Calculated properties

formula & space group & system & method & remark & stress in shear [GPa] \\
\hline
C$_{7}$H$_{13}$ClN$_{2}$O$_{5}$ & P2$_{1}$/c, #14 & shear strain of +1.2% between the [001] and [010] directions & DFT (LDA) & doubtful: the cell isn't fully relaxed & 0.042 \\
VHf$_{3}$S$_{4}$Te$_{4}$ & P3m1, #156 & shear strain of +3.6% between the [11$\bar{2}$0] and [0001] directions & r2SCAN+rVV10 & - & 0.226 \\